First-principles data

At the hybrid DFT (HSE06) level, Cd2Be3S3Se2 (Imm2) shows a computed E_g^dir of 2.765 eV.

According to DFT-PBEsol, rhombohedral InAl₅N₄Sb₂ (R3, #146) has a V/N of 17.7 Å^3/atom.

According to RPA@r2SCAN, NaInCl4 (I-4) has a ΔE_f of -1.52 eV atom⁻¹.

According to DFT-PBEsol, cubic Yb₄Ag₃PtSb₄ (P4̄3m, #215) has a bulk modulus K of 70 GPa.

According to DFT (LDA), CrSi2-type TaGe₂ (under an applied pressure of 20 GPa) has a density of electronic states g(E) within roughly 0.2 eV on either side of the Fermi level of 0.355 states/eV per atom.

At the hybrid DFT (HSE06) level, tetragonal TiNbWAl (P4mm, #99) shows a single-crystal elastic constant C13 of 119.9 GPa, a single-crystal elastic constant C33 of 249.4 GPa, a single-crystal elastic constant C44 of 73.90 GPa, a Poisson's ratio (Hill) of 0.315, a polycrystalline longitudinal elastic wave velocity v_l of 5.545 km/s and a transverse acoustic velocity v_T in polycrystalline form of 2.884 km/s.

At the SCAN+rVV10 level, YAg4Al (F-43m) (remark: doubtful: the average over energy may be far from the value at the Fermi level itself, and can even change the other way) shows a density of electronic states g(E) within roughly 0.2 eV on either side of the Fermi level of 0.153 states/eV per atom.

According to hybrid DFT (HSE06), tetragonal GdAg₂Si₂ (I4/mmm, #139) has a magnetization M of 0.00 μ_B/atom.

According to DFT (r2SCAN), monoclinic FrAu₂CuTe₂ (C2/m, #12) (remark: doubtful: two programs disagree under PBEsol) has an orientationally averaged electronic relative permittivity ε_r,∞ of 7.142 and a long-wavelength index of refraction (isotropic average) of 2.672.

At the DFT-PBEsol level, LaAuSe2 (C2/m) shows a V/N of 28.8 Å^3/atom.

At the rev-vdW-DF2 level, cubic FeRhCoSi (F4̄3m, #216) (+2% [001] uniaxial strain, lateral dimensions fixed) shows a magnetization M of 1.18 μ_B/atom.

At the SCAN+rVV10 level, orthorhombic ordered BaTe₀.₂Se₀.₈ (Immm, #71) shows a computed E_g^dir of 2.213 eV.

According to WC, Ga2AsSb (I-42d) (remark: doubtful: it includes the strain energy of another functional's geometry) has a ΔE_f of -0.21 eV atom⁻¹.

According to PET-MAD-S 1.6 (machine-learned potential), orthorhombic InGa₃PSb₃ (Amm2, #38) has a ΔE_f of -0.19 eV atom⁻¹.

At the SOGGA level, L12 Ni₃Co shows a lowest Γ-point phonon frequency excluding acoustic modes (imaginary reported as negative) of 219.4 1/cm.

According to PET-OMat-S (machine-learned potential), monoclinic YWN₃ (Pm, #6) ((001) in-plane biaxial strain of +1.2%) has a strain energy E_s of 2.963 meV/atom and a direction-averaged in-plane stress σ_ip (positive for tension) of 2.528 GPa.

At the DFT-PBEsol level, rhombohedral Pt₃Cu₂ (R3̄m, #166) (under an applied pressure of 12 GPa) shows a computed E_gap of 0.00 eV.

According to revPBE0, monoclinic MgZn₂CdTe₄ (Pm, #6) has a lowest Γ-point phonon frequency excluding acoustic modes (imaginary reported as negative) of 40.19 1/cm.

At the optPBE-vdW level, orthorhombic In₆PSb₅ (C222, #21) (under an applied pressure of 2 GPa) (remark: without LO-TO splitting) shows an ω_max(Γ) of 284 1/cm.

At the DFT-PBEsol level, orthorhombic TaNbPd₃ (Cmcm, #63) shows a bulk modulus K of 211 GPa.

According to DFT (r2SCAN), tetragonal In₂AlGaS₄ (I4̄2m, #121) (same cell size and shape as In₂AlGaSe₄) (remark: without LO-TO splitting) has an ω_max(Γ) of 452 1/cm.

According to evGW0@r2SCAN, cubic Na₄Ca₄As₃P (P4̄3m, #215) has a computed E_gap of 2.78 eV.

At the HISS level, GdAgO (P4/nmm) shows a computed E_gap of 0.00 eV.

According to AM05, orthorhombic MgCu₂GeTe₂Se₂ (Fmm2, #42) has a ΔE_f of -0.26 eV atom⁻¹.

According to vdW-DF-cx, GaAl2P2Sb (I-4m2) (-2.4% uniaxial strain along [001]) has a strain energy E_s of 2.982 meV/atom and a tension-positive uniaxial stress of -1.641 GPa.

According to DFT (r2SCAN), monoclinic Cd₃Zn₃O₂Te₄ (Cm, #8) has an average O-site bond length (4 nearest neighbors) of 2.181 Å.

At the DD-RSH-CAM level, Be3HgTe4 (P-43m) shows a computed E_gap of 1.96 eV.

According to DFT-PBEsol, FeB (Cmcm) has a lowest Γ-point phonon frequency excluding acoustic modes (imaginary reported as negative) of 233.0 1/cm.

At the HSE06+D3(BJ) level, Cu2SbAsS8 (C2) shows a computed E_g^dir of 1.757 eV, a harmonic average of the effective mass of holes over crystal directions of 1.071 m_e, a Voigt–Reuss–Hill shear modulus of 9.37 GPa, a Young's modulus E in the Hill approximation of 24.52 GPa and a Poisson's ratio (Hill) of 0.308.

According to DFT (r2SCAN), cubic IrPS (P2₁3, #198) (+3.6% uniaxial strain parallel to [001]) has a strain energy E_s of 24.61 meV/atom and a tension-positive uniaxial stress of 13.91 GPa.

At the DFT (LDA) level, tetragonal RbNaLi₂Se₂ (P4mm, #99) shows a m_e* of 0.25 m_e.

According to HISS, tetragonal Nb₄CuGa (I422, #97) has a computed E_gap of 0.00 eV.